ωB97X-D3(BJ) gives gaseous SnCl3(OH)⁺ (doublet, cation of: trichloro(hydroxo)tin) a Sn Hirshfeld charge of 0.76 e, a least positive Hirshfeld partial charge among the chlorine atoms of 0.00 e, a most positive Hirshfeld charge on a single Cl atom of 0.10 e, a Hirshfeld charge on the hydroxyl group of 0.12 e, a Hirshfeld ρs(Sn) of 0.01 and a lowest Hirshfeld spin population on a single Cl atom of -0.01.

r2SCAN gives an O atom (bonded to 1 In and 2 Ga; 3.95 Å from the defect) at an O vacancy holding two H (charge 0; as two H on metals; the missing O was bonded to 2 In and 1 Ga; nearest metals In at 1.8 Å, Ga at 1.8 Å, In at 2.3 Å, Ga at 3.1 Å and Ga at 3.2 Å) in amorphous In-Ga-Zn-O (In:Ga:Zn = 1:3:2) (remark: such values missed their lab check; a learned potential made the glass) a ¹⁷O quadrupolar coupling constant C_Q of 5.22 MHz and a quadrupole asymmetry parameter η of 0.66.

HSE06 gives CaPtSb (No. 62) (r2SCAN-optimized geometry with lattice parameters b < a < c) a G/A (ballistic) across (111) of 0.438 ×10¹⁵ S/m².

HSE06 on r²SCAN+rVV10 geometries predicts that a free-standing (10-11) film of 4 cation layers cut from hexagonal (P-3m1) La2O3 (hkl relative to a 3.9 Å × 3.9 Å × 6.1 Å cell, unpassivated) (remark: not checked against measurements; the k-mesh can miss a band edge) has an average bulk-based EA of the two surfaces of -2.76 eV.

r²SCAN+rVV10 predicts that the reaction N-H* + SiMe3(NMe2) → N-SiMe3* + HNMe2 (first ligand exchange) on β-Si3N4(10-10) with 4.5 NH2 and 4.5 NH per nm² (1.32 nm² cell) has a ZPE correction to the activation barrier, relative to the adsorbed state of -0.01 eV, a zero-point correction to ETS, with the separated reactants as the zero of energy of -0.01 eV, a zero-point energy correction to the adsorption energy before reaction of 0.00 eV and a difference in zero-point energy between the separated products and the separated reactants (products minus reactants) of 0.02 eV.

rev-vdW-DF2//r²SCAN+rVV10 predicts that the etch step *Hf + *OH + HF(g) + NH3(g) → *Hf-F + H2O(g) + NH3(g) (HF turning OH into H2O, with NH3 as the proton's relay) on hydroxylated monoclinic HfO₂(1̄11) with terminal OH, bridging OH and H₂O densities of 2.3, 2.3 and 2.3 nm⁻², respectively (1.31 nm² surface cell) (remark: not checked against measurements; a higher saddle may lie on the way; the product is barely a minimum; the saddle covers only a later part of the step; the saddle covers only part of the step) has a backward barrier from the adsorbed product state of 0.01 eV.

ωB97M-V without VV10//ωB97X-D3(BJ) predicts that gaseous TaF4(NHMe) (name: tetrafluoro(methylamido)tantalum) (remark: not checked against measurements) has an α_iso (static, electronic) of 9.21 Å³.

rev-vdW-DF2 predicts that CHCHC on the Al/Sc-terminated (111) surface of Al₃Sc has a net charge of the adsorbed species by Bader analysis of -2.60 e, a work function change upon adsorption at one adsorbate per 1.16 nm² of -0.03 eV and a largest harmonic frequency of the adsorbed species of 2974 1/cm.

r²SCAN-D4//rev-vdW-DF2 gives the sublimation Zn2(C7H14NS2)4(s) → Zn2(C7H14NS2)4(g) (C7H14NS2 has SMILES CCCCCCNC(=S)[S-]) (crystalline molecular solid, P1̄ symmetry, primitive-cell Z = 1) (remark: the same calculation in rev-vdW-DF2 missed its lab check on differences between like compounds) a vibrationless sublimation energy Δ_subE at 0 K of 325.7 kJ/mol, a heat of sublimation at 298 K (approximated as static energy − 2RT) of 320.8 kJ/mol and a D4 dispersion contribution to the static sublimation energy of 180.9 kJ/mol.

r²SCAN on HSE06 geometries predicts that Cu_Si in silicon (charge 0, spin 1/2, about Cs symmetry, nucleus: Si with 4 Si at 2.34 to 2.36 Å, 2.34 Å from the atom with the most spin, mean of 2 alike) (remark: not the lowest state that a search found; not HSE06's ground state; may be spin-contaminated; sensitive to the k-mesh) has a N↑ − N↓ in the atom's Voronoi cell of 0.032 electrons.

rev-vdW-DF2 gives the Al-terminated θ-CuAl₂(001) surface with one Al atom at 2.3 Å depth replaced by Cl (Cl moves off-site on relaxation) (remark: this method missed its lab check on pure metals; metastable, as a structure with a displaced host atom lies over 1 eV lower) a substitution energy of Cl for Al (Cl referenced to gas-phase HCl minus ½ H₂, Al to solid Al) of 1.84 eV and a segregation energy E_seg with respect to the same type of site at a depth of 4.7 Å (negative if this site is favoured) of 0.24 eV.

harmonic transition-state theory on RPBE//rev-vdW-DF2 predicts that CH₃CH₂OH* → CH₃CHOH* + H* on Rh(111) already carrying 6.0 × 10¹⁴ Cl adatoms/cm² (surface cell area 1.01 nm²) (remark: any barrier to entering the layer is left out) has a log10(sr) at 300 °C, with sr the reactive sticking coefficient without blocking by the layer of -13.8.

harmonic transition-state theory on RPBE//rev-vdW-DF2 gives the Si₂H₆* + F* -> SiH₃SiH₂* + HF* step on the Si-terminated TaSi₂(101̄2) slab (remark: a lower path, on which other bonds change too, may exist; a much lower path may exist) a 300 °C reverse rate constant per site at unit coverages, log10(k/s⁻¹) of 1.1.

transition-state theory on PBE0-D3(BJ) gives the gas-phase reaction ZrCl3(NEtMe) → ZrHCl3 + MeN=CHMe (remark: not checked against measurements; the saddle lies below the separated products) a log10[k∞(200 °C)/s⁻¹] of -6.3, a log10[k∞(300 °C)/s⁻¹] of -2.9 and a log10[k∞(400 °C)/s⁻¹] of -0.5.

ωB97X-D3(BJ) predicts that the reactant-complex minimum on the gas-phase potential energy surface for CH₃C(O)OH + cyclo[NHSiH₂NHSiH₂] → CH₃C(O)OSiH₂NHSiH₂NH₂ (singlet; second reactant: a molecular model of a silazane ring of two Si; surface modeled: silicon nitride) has a length of the H–O bond that is cleaved in the reaction of 1.00 Å, a Mayer bond order (MBO) of the H–O bond cleaved during the reaction of 0.90, a length of the Si–N bond that is cleaved in the reaction of 1.77 Å, a Mayer bond order (MBO) of the Si–N bond cleaved during the reaction of 0.97, a H–N distance (bond formed in the reaction) of 1.81 Å and a MBO of the H–N bond that forms in the reaction of 0.13.

RPBE on r²SCAN geometries predicts that the (111) CTB centred on a cation layer in tantalum carbide (No. 225) (remark: not checked against measurements) has a planar fault energy of 211 mJ/m².

HSE06 (relaxed in HSE06) predicts that oxygen vacancy (V_O) in amorphous indium gallium zinc oxide with In:Ga:Zn = 2:1:2 (realization no. 2 of the 161-atom cell) (remark: a learned potential made the glass; not checked against measurements) has a percolation threshold energy for long-range hopping above the most stable site, charge state +2 of 1.40 eV.

rev-vdW-DF2//r²SCAN+rVV10 predicts that an inhibitor layer of pyridine (bound by pyridine + H* → C5H6N*) on native oxide of tungsten, modeled as amorphous WO₃ with 4.1 OH per nm² (1.46 nm² supercell) (remark: r2SCAN+rVV10 missed its lab check on layers' densities and losses; one more molecule would fit; one patch of a glass that a learned potential made; this layer may not form) has a saturation density of molecules, until sites are exhausted or further molecules bind over 0.5 eV more weakly than the first of 1.4 molecules per nm².

r²SCAN-D4//ωB97X-D3(BJ) gives the gas-phase electron–InH₂Br collision process yielding the InH₂⁺ fragment ion, a neutral Br atom and 2 free electrons (remark: not checked against measurements) a thermodynamic threshold energy at 0 K of 10.47 eV.

r²SCAN with spin–orbit coupling gives TlCu4Se3 (P4/mmm) (r2SCAN structure) a ρλ along the a axis at constant λ of 23.3 ×10⁻¹⁶ Ω m², a ρλ along the c axis at constant λ of 122 ×10⁻¹⁶ Ω m² and a ρλ (constant λ, from direction-averaged σ) of 31.9 ×10⁻¹⁶ Ω m².

r²SCAN+rVV10 gives the band of the in-plane vibration of H bonded to three Ru (2 modes per cell) at the reacting site before the step Cl* + H* → HCl (earlier: HCl dissociates at a bond to H) on bare Ru(0001) (1.0 nm² cell) (remark: such values missed their lab check in r2SCAN+rVV10) an intensity-weighted band centre (harmonic) of 802 1/cm and a ν̃_harm with H replaced by ²H of 567 1/cm.

r²SCAN-D4//ωB97X-D3(BJ) gives the gas-phase electron–GeFCl collision process yielding the GeCl⁺ fragment ion, a neutral F atom and 2 free electrons (remark: not checked against measurements) a thermodynamic threshold energy at 0 K of 12.92 eV.

PW6B95-D3(BJ)//ωB97X-D3(BJ) gives the formation of RhH₂Cl(CO) from RhCl(CO) and H₂ by gas-phase oxidative addition (remark: the same calculation in ωB97M-V missed its lab check on activation energies; spin-contaminated) an enthalpic barrier at 298 K from infinitely separated reactants along the singlet reaction path of 17.6 kJ/mol.

transition-state theory on r²SCAN+rVV10 (no better than guessing on published processes) predicts that the initial uptake of tetrakis(ethylmethylamido)hafnium after the inhibitor trimethoxy(propyl)silane (100 Pa; a full layer wherever it stays) on bare W(110) versus amorphous Si₃N₄ with surface densities of 4.3 nm⁻² NH₂ and 4.3 nm⁻² NH (gas-phase precursor at a pressure of 10 Pa) (remark: this method missed its lab check on sticking probabilities; first steps on ideal surfaces, not a film's selectivity; one patch of a glass that a learned potential made; the slab has a lower form; this approach missed its lab check on selectivity) has a log10(R_W(110)/R_Si₃N₄) for uptake at 150 °C of -16.9.

r²SCAN with spin–orbit coupling + Boltzmann transport with a constant relaxation time predicts that Al5W (P6322) (r2SCAN structure) (remark: the same calculation in r2SCAN missed its lab check on Hall coefficients for a constant mean free path) has an initial slope dρ_H/dB of the ordinary Hall resistivity for B ∥ a at 295 K (negative if electron-like) of -4.11 ×10⁻¹⁰ m³/C, an ordinary Hall resistivity per unit field ρH/B at 295 K for weak B along c (negative for electron-like conduction) of -1.03 ×10⁻¹⁰ m³/C and an orientationally averaged weak-field ordinary Hall coefficient at 295 K of -3.08 ×10⁻¹⁰ m³/C.

HSE06 (partly with r²SCAN force constants) + T-matrix and Boltzmann transport gives C on Ga's site in alpha-Ga2O3 (R-3c) (charge +1, C relaxed off the site, no free-carrier scattering, 1e20 defects/cm³) (remark: the same calculation in r2SCAN missed its lab check on dopants that give free carriers; the defect's scattering is probably a little low) an average phonon-defect relaxation rate 1/τ at 1.5 THz, force-constant change only of 6.7 ns⁻¹, an average phonon-defect relaxation rate 1/τ at 2 THz, force-constant change only of 21 ns⁻¹, an average phonon-defect relaxation rate 1/τ at 3 THz, force-constant change only of 120 ns⁻¹, an average phonon-defect relaxation rate 1/τ at 4 THz, force-constant change only of 150 ns⁻¹, an average phonon-defect relaxation rate 1/τ at 6 THz, force-constant change only of 160 ns⁻¹ and an average phonon-defect relaxation rate 1/τ at 8 THz, force-constant change only of 180 ns⁻¹.

HSE06 predicts that Va_Si in alpha-quartz silica (No. 154) (μ_tot(q = 0) = 0 μB, μ_tot(q = -1) = 1 μB, q = 0 in a metastable atomic configuration) (remark: may be a broken-symmetry spin state; one charge is never the lowest (negative U); one vibration describes it poorly; such barriers missed their lab check, and real ones can be far lower) has a Marcus barrier for valence-band hole capture by the -1 charge state of 0.36 eV.

r²SCAN+rVV10 gives Al-doped polar orthorhombic Hf₀.₅Zr₀.₅O₂ (Pca2₁) with Al on 6.25% of cation sites and charge-compensating vacancies on 1.56% of O sites (σ = 0, single SQS configuration, Hf₁₅Zr₁₅Al₂O₆₃) a theoretical density of 7.980 g cm⁻³ and an effective polar optical phonon frequency of 287 1/cm.

DD-RSH-CAM predicts that Siᵢ in diamond (carbon) (remark: a lower state may be missing; not converged with the cell's size; this method missed its lab check) has a (+1/0) donor level above the valence band of 1.43 eV, a (+1/0) donor level below the conduction band of 4.12 eV, a (0/−1) acceptor level above the valence band of 3.11 eV and a (0/−1) acceptor level below the conduction band of 2.44 eV.

HSE06 gives an O vacancy next to 2 substitutional N on 2 neighboring O sites, near the interface of amorphous HfO₂ on amorphous InGaZn₄O₇ (0.2 Å into the a-HfO₂ from interface 1) (remark: one site in one model; shallow levels aren't counted; the defect moves or rebonds away from this site) a thermodynamically stable charge state with EF at the valence band maximum of amorphous InGaZn₄O₇ of 4 e and a q at EF = E_CBM of amorphous InGaZn₄O₇ of 1 e.

r2SCAN gives dissolved Cu in WC (P-6m2) (rich limits set by the pure elements or spontaneous vacancies, ignoring other compounds) (remark: this method missed its lab check) an equilibrium activation energy Q for diffusion via W vacancies in the W-rich limit, measured from its lowest-energy site of 9.11 eV, an activation energy for C-vacancy-mediated diffusion at equilibrium under W-rich conditions, referenced to the most stable site of 6.17 eV, an activation energy for W-vacancy-mediated diffusion at equilibrium under C-rich conditions, referenced to the most stable site of 8.65 eV and an equilibrium activation energy Q for diffusion via C vacancies in the C-rich limit, measured from its lowest-energy site of 7.56 eV.

rev-vdW-DF2 predicts that subsurface interstitial H under the W(110) surface (the most weakly bound atom of an adsorbed layer of 15.8 H atoms/nm² (9 per cell), with the others left on the surface, most stable site up to 2.15 Å deep) (remark: metastable, as a structure with another adatom moved lies lower) has a vibrational wavenumber of H in the frozen host (lowest of its three modes) of 1079 1/cm, a middle of three vibrational eigenfrequencies with only the H atom free to move of 1186 1/cm and a frozen-host frequency of the hardest of the three vibrational modes of the hydrogen atom of 1557 1/cm.